{"compound": "CaPtSb", "space_group": "Pnma, no. 62", "system": "Si(Sb) defect, substitution level 1/8", "method": "PET-OMat-S (machine-learned potential)", "substitution energy [eV]": 0.1}
{"compound": "RaSrHfSnO6", "space_group": "F-43m, no. 216", "system": "La(Ra) defect, substitution level 1/4", "method": "PET-MAD-S 1.6 (machine-learned potential)", "remark": "doubtful: the cell's symmetry or starting geometry may have kept it from a lower structure", "substitution energy [eV]": -0.3}
{"compound": "cubic BaZrO3", "space_group": "Pm-3m, no. 221", "system": "Li(Zr) defect, substitution level 1/8", "method": "r2SCAN-L", "remark": "doubtful: it includes the strain energy of another functional's geometry", "substitution energy [eV]": 11.1}
{"compound": "1T-VSe2", "system": "P(Se) defect, substitution level 1/18", "method": "HSE06+D3(BJ)", "substitution energy [eV]": 0.9}
{"compound": "ilmenite-type ZnGeO3", "space_group": "R-3", "system": "Mn substituting for Zn, 1 in 8", "method": "DFT-HSE06", "substitution energy [eV]": -0.9}
{"compound": "NiPtBi2O8", "space_group": "P2/m, no. 10", "system": "Sb(Bi) defect, substitution level 1/4", "method": "DFT-PBEsol", "remark": "doubtful", "substitution energy [eV]": -1.7}
{"compound": "La3Co2Ni4", "space_group": "C2/m", "system": "Ba substituting for La (site 2 of 2), 1 in 9", "method": "GAM", "remark": "doubtful: it includes the strain energy of another functional's geometry", "substitution energy [eV]": 1.7}
{"compound": "Sc4PdAu2Ga", "space_group": "R-3m", "system": "Zn substituting for Ga, 1 in 4", "method": "DFT-HSE06", "substitution energy [eV]": 0.4}
{"compound": "bridgmanite (MgSiO3)", "space_group": "Pnma", "system": "As substituting for O (4-fold site), 1 in 24", "method": "DFT-r2SCAN", "substitution energy [eV]": 11.3}
{"compound": "Ta2Nb4As3P3", "space_group": "Cm, no. 8", "system": "Mo(Nb) defect (site 1 of 4), substitution level 1/12", "method": "PET-OMat-S (machine-learned potential)", "substitution energy [eV]": 0.9}
{"compound": "LaBr2", "system": "Se(Br) defect in a sheet, substitution level 1/24", "method": "SCAN+rVV10", "remark": "doubtful: it includes the strain energy of another functional's geometry", "substitution energy [eV]": 0.1}
{"compound": "GeAs2Te4", "space_group": "R-3m, no. 166", "system": "S(Ge) defect, substitution level 1/4", "method": "DFT (LDA)", "remark": "doubtful: it includes the strain energy of another functional's geometry", "substitution energy [eV]": 0.7}
{"compound": "PtSSe", "space_group": "P-3m1, no. 164", "system": "In(Pt) defect, substitution level 1/8", "method": "r2SCAN+D3(BJ)", "substitution energy [eV]": 0.0}
{"compound": "Na2TlAs", "space_group": "P21/m, no. 11", "system": "Li(Na) defect (next to 4 As, 5 Na and 3 Tl), substitution level 1/24", "method": "DFT-r2SCAN", "substitution energy [eV]": -0.2}
{"compound": "Fe3CoPt2Ni2", "space_group": "Pmmm, no. 47", "system": "Cu(Fe) defect (next to 4 Fe, 4 Ni and 4 Pt), substitution level 1/12", "method": "SevenNet-l3i5 (machine-learned potential)", "substitution energy [eV]": -0.8}
{"compound": "TlSbP2S6", "space_group": "P21", "system": "In substituting for Tl, 1 in 4", "method": "TM", "remark": "doubtful: it includes the strain energy of another functional's geometry", "substitution energy [eV]": 0.5}